{"formula": "isolated Sn adatom at the A-type step (square microfacet) of Ag(111)", "xc": "RPBE", "remark": "the same calculation in r2SCAN+rVV10 missed its lab check on barriers", "hopping barrier on the upper terrace [eV]": 0.045, "hopping barrier along the step's foot [eV]": 0.274, "barrier for descending the step by a hop, from its upper edge [eV]": 0.429, "Ehrlich-Schwoebel barrier by a hop (descent saddle less terrace saddle) [eV]": 0.363, "Ehrlich-Schwoebel barrier by exchange (descent saddle less terrace saddle) [eV]": -0.068}
{"formula": "isolated Rh adatom at the A-type step (square microfacet) of Re(0001)", "xc": "PBEsol", "remark": "the same calculation in r2SCAN+rVV10 missed its lab check on barriers", "hopping barrier on the upper terrace [eV]": 0.573, "hopping barrier along the step's foot [eV]": 1.163, "barrier for descending the step by a hop, from its upper edge [eV]": 0.906, "Ehrlich-Schwoebel barrier by a hop (descent saddle less terrace saddle) [eV]": 0.211, "barrier for descending the step by exchange, from its upper edge [eV]": 0.778, "Ehrlich-Schwoebel barrier by exchange (descent saddle less terrace saddle) [eV]": 0.084}